Formula & Space group & Case & Functional & Remark & Result & experiment \\
\hline
KH2PO3S & Cm & +1% biaxial strain in the (100) plane & HSE06@PBE & - & computed minimum direct band gap 6.005 eV & - \\
β-trisilicon tetranitride & P6$_3$/m & +2.4% uniaxial strain parallel to [1-100] & GFN1-xTB (tight binding) & - & computed minimum direct band gap 5.002 eV & unstrained Si3N4 (c (cubic), Fd-3m): band gap = 4.8 eV \\
InGaN2 & Ima2 & - & vdW-DF-C09 & doubtful: it includes the strain energy of another functional's geometry & formation energy from the elements -0.4 eV per atom & - \\
V$_4$Sr$_5$O$_{15}$ & P-3m1 & - & PBE+U & - & volume per atom 12 Å3/atom & - \\